DFT results

Calculations on C$_3$IN in P2$_1$/m, monoclinic (on the lattice of C3BrN) with r²SCAN+D3(BJ) yield an electron effective mass of 0.63 electron masses. Calculations on CaAg2S2 in P-3m1 (at 20 GPa) with evGW@r²SCAN yield a calculated smallest direct gap of 2.346 eV and a median energy of the optical transitions of 6.895 eV. With MACE-MPA-0 (machine-learned potential), we obtain for trigonal Sn₆SSeTe₄ in P-3m1, #164 a lowest optical phonon at the zone centre (negative if imaginary) of -29.11 cm⁻¹. Calculations on CaCdPH in P6$_3$mc, hexagonal with DFT-PBEsol yield a formation energy of -0.60 eV per atom. With DFT-r2SCAN, we obtain for ScGeTaO$_6$ in P4$_2$nm, tetragonal a bulk modulus of 225 GPa. With r²SCANh, we obtain for BaTeP$_2$O$_8$ in C2/m, monoclinic a calculated smallest direct gap of 4.290 eV. With DFT-r2SCAN, we obtain for Mo$_2$Re$_2$FeCoGa$_2$ in P$\bar{4}$m2, tetragonal a density of states within about 0.2 eV of the Fermi level of 0.795 states/eV per atom, a spin polarisation near the Fermi level of -7.42 % and a largest spin moment on one atom of 2.538 μB. With DFT-PBEsol, we obtain for ordered Cd$_{0.75}$Hg$_{0.25}$S in R3m, rhombohedral a median energy of the optical transitions of 4.540 eV.